Q: What does HSE06 give for Zr on Si's site next to interstitial O in α-quartz SiO2 in P3221 (charge +1, spin 1/2, about C1 symmetry, nucleus: O with 1 O at 1.31 Å and 1 Zr at 2.32 Å, part of the defect and with the most spin)?
A: The Fermi contact hyperfine coupling a_iso of ¹⁷O is -48.7 MHz, the ¹⁷O dipolar hyperfine coupling T (A∥ = a_iso + 2T) is -111 MHz, the ¹⁷O NQCC is 17.0 MHz, the ηQ is 0.67, the Voronoi atomic spin population ρ is 0.644 electrons and the s contribution to the site's PAW-sphere spin magnetisation is 0.010 electrons.

Task: estimate the r2SCAN on HSE06 geometries result for an O self-interstitial paired with an O self-interstitial in cubic O3Y2 (charge +1, spin 1/2, about C1 symmetry, nucleus: O with 4 Y at 2.22 to 2.35 Å, 2.95 Å from the atom with the most spin) (remark: in a test radical the isotropic part was over 25% off the all-electron value).
Answer: Fermi contact hyperfine coupling a_iso of ¹⁷O -3.71 MHz and ¹⁷O dipolar hyperfine coupling T (A∥ = a_iso + 2T) -4.15 MHz

Task: estimate the PBEsol on HSE06 geometries result for a Tc-on-Hf substitution in m-HfO2 (charge 0, spin 3/2, about C1 symmetry, nucleus: O with 3 Hf at 2.07 to 2.13 Å, 2.71 Å from the atom with the most spin).
Answer: Fermi contact hyperfine coupling a_iso of ¹⁷O -7.20 MHz, ¹⁷O dipolar hyperfine coupling T (A∥ = a_iso + 2T) -2.30 MHz, ¹⁷O NQCC 1.38 MHz and Voronoi atomic spin population ρ 0.049 electrons

Task: estimate the r2SCAN on HSE06 geometries result for a Mg-on-Al substitution paired with a Mg-on-Al substitution in theta-Al2O3 (charge 0, spin 1, on the Al site with 6 O at a mean 1.93 Å and the Al site with 6 O at a mean 1.93 Å, about Ci symmetry, nucleus: O with 3 Al at 1.76 to 1.89 Å, 2.95 Å from the atom with the most spin, mean of 2 alike) (remark: in a test radical the isotropic part was over 25% off the all-electron value).
Answer: Fermi contact hyperfine coupling a_iso of ¹⁷O -3.65 MHz and ¹⁷O dipolar hyperfine coupling T (A∥ = a_iso + 2T) -3.65 MHz

Task: estimate the r2SCAN on HSE06 geometries result for a Cu-on-La substitution in A-La2O3 (charge +1, spin 1/2, about C1 symmetry, nucleus: O with 4 La at 2.37 to 2.45 Å, 2.92 Å from the atom with the most spin) (remark: a lower, rearranged state exists; in a test radical the isotropic part was over 25% off the all-electron value).
Answer: Fermi contact hyperfine coupling a_iso of ¹⁷O -5.86 MHz and ¹⁷O dipolar hyperfine coupling T (A∥ = a_iso + 2T) -7.20 MHz

Q: What does PBEsol on HSE06 geometries give for an Ag-on-Ga substitution in monoclinic Ga2O3 (charge +1, spin 1/2, on the Ga site with 6 O at a mean 2.00 Å, about C1 symmetry, nucleus: O with 3 Ga at 1.92 to 2.13 Å and 1 Ag at 2.04 Å, 2.7 Å from the atom with the most spin)?
A: The Fermi contact hyperfine coupling a_iso of ¹⁷O is -13.4 MHz, the ¹⁷O dipolar hyperfine coupling T (A∥ = a_iso + 2T) is -7.19 MHz, the ¹⁷O NQCC is -4.85 MHz and the Voronoi atomic spin population ρ is 0.041 electrons.

Q: What does DD-PBE0 on HSE06 geometries give for a Nb-on-Zr substitution paired with an Y-on-Zr substitution in monoclinic O2Zr in P21/c, #14 (charge +1, spin 1/2, about C1 symmetry, nucleus: O with 3 Zr at 2.03 to 2.17 Å, 2.77 Å from the atom with the most spin)?
A: The Fermi contact hyperfine coupling a_iso of ¹⁷O is -9.21 MHz, the ¹⁷O dipolar hyperfine coupling T (A∥ = a_iso + 2T) is -10.5 MHz, the ¹⁷O NQCC is -1.37 MHz and the Voronoi atomic spin population ρ is 0.061 electrons.

Q: What does PBEsol on HSE06 geometries give for Co on Hf's site in HfSiO4 in I41/amd (charge -1, spin 2, about C2v symmetry, nucleus: O with 1 Si at 1.62 Å, 1 Hf at 2.10 Å and 1 Co at 2.12 Å, 2.12 Å from the atom with the most spin, mean of 2 alike)?
A: The Fermi contact hyperfine coupling a_iso of ¹⁷O is -12.3 MHz, the ¹⁷O dipolar hyperfine coupling T (A∥ = a_iso + 2T) is -5.98 MHz, the ¹⁷O NQCC is 3.35 MHz and the Voronoi atomic spin population ρ is 0.139 electrons.

Q: What does PBEsol on HSE06 geometries give for Cu on Zn's site next to S on O's site in wurtzite ZnO in P63mc (charge +1, spin 1, about Cs symmetry, nucleus: O with 4 Zn at 1.95 to 1.98 Å, 5.34 Å from the atom with the most spin, mean of 2 alike) (remark: another electronic state than HSE06's)?
A: The Fermi contact hyperfine coupling a_iso of ¹⁷O is -2.74 MHz, the ¹⁷O dipolar hyperfine coupling T (A∥ = a_iso + 2T) is -1.96 MHz, the ¹⁷O NQCC is -0.58 MHz and the Voronoi atomic spin population ρ is 0.025 electrons.

Task: estimate the HSE06 result for Tc on Ti's site in rutile TiO2 in P42/mnm (charge +2, spin 1/2, about C2 symmetry, nucleus: O with 3 Ti at 1.93 to 1.97 Å, 5.45 Å from the atom with the most spin, mean of 4 alike).
Answer: Fermi contact hyperfine coupling a_iso of ¹⁷O -1.68 MHz, ¹⁷O dipolar hyperfine coupling T (A∥ = a_iso + 2T) -0.09 MHz, ¹⁷O NQCC 1.71 MHz, ηQ 0.80 and Voronoi atomic spin population ρ 0.001 electrons

Task: estimate the DD-PBE0 on HSE06 geometries result for Y on Zr's site in ZrSiO4 in I41/amd (charge +1, spin 1, about C1 symmetry, nucleus: O with 1 Si at 1.66 Å and 2 Zr at 2.13 to 2.81 Å, 5.08 Å from the atom with the most spin).
Answer: Fermi contact hyperfine coupling a_iso of ¹⁷O -27.9 MHz, ¹⁷O dipolar hyperfine coupling T (A∥ = a_iso + 2T) -45.6 MHz, ¹⁷O NQCC -9.70 MHz and Voronoi atomic spin population ρ 0.567 electrons

Q: What does DD-PBE0 on HSE06 geometries give for a Rh-on-Hf substitution in ordered Hf0.5Zr0.5O2 in Pc, #7 (polar orthorhombic phase, Hf and Zr in alternate (001) planes, charge +1, spin 1, about C1 symmetry, nucleus: O with 1 Rh at 1.96 Å and 2 Zr at 2.06 to 2.21 Å, 1.96 Å from the atom with the most spin)?
A: The Fermi contact hyperfine coupling a_iso of ¹⁷O is -6.12 MHz, the ¹⁷O dipolar hyperfine coupling T (A∥ = a_iso + 2T) is -4.92 MHz, the ¹⁷O NQCC is -7.41 MHz and the Voronoi atomic spin population ρ is 0.043 electrons.